| Crystal | Symmetry | System | Theory | Remark | Result |
|---|---|---|---|---|---|
| wurtzite GaN(0001) film sandwiched between V-terminated VN(111) electrodes under short-circuit conditions | - | 8-cation-layer monodomain film, rock-salt VN electrodes strained to match it | RPBE on r²SCAN+rVV10 geometries | the same calculation in HSE06 missed its lab check; an interface reacted; carriers spilled into the film in r2SCAN+rVV10, so barriers and fields reflect a pinned band edge, not the interface; in GaN, electron barriers came out too high and hole barriers too low | electron barrier height for polarization directed away from the interface -0.78 eV; electron Schottky barrier height with polarization pointing toward the interface 1.26 eV; Φ_p (P pointing away from the interface) 2.75 eV; φ_Bp at the interface where P points from the film into the electrode 0.71 eV |
| reaction Ru(acac)3* + O* → Ru(acac)2* + CH3C(O)2CHC(CH3)O* on Ru(10-15) precovered with 5.9 O per nm² | - | 1.69 nm² cell, acac: acetylacetonate | rev-vdW-DF2 | this method missed its lab check on clean surfaces' barriers; the layer rearranges into a higher form than its reference, and a lower one may exist; the search may have missed a lower arrangement of the layer; the barrier may be too low, as DFT didn't follow the whole path; DFT didn't follow the whole path | activation barrier with respect to the separately adsorbed reactants 1.82 eV |
| rutile titanium dioxide | P4₂/mnm, No. 136 | Hg(Ti), net magnetization 0 μB (q = 0), 1 μB (q = -1), metastable geometry for q = -1 | r2SCAN meta-GGA | one charge is never the lowest (negative U); one charge would lose its carrier to a band; depends on the cell's size; this method missed its lab check | acceptor ionization energy (0/-) 2.30 eV; (0/-) thermodynamic transition level below the conduction band edge -0.08 eV |
| polar orthorhombic (Pca21) ZrO2 with Zn on 3.12% of the cation sites and compensating vacancies on 1.56% of the O sites | - | (001) film at -2% biaxial strain, one quasi-random Zr31ZnO63 cell | DFT-LDA | not checked against measurements | calculated band gap E_g (counting any defect levels) 3.49 eV |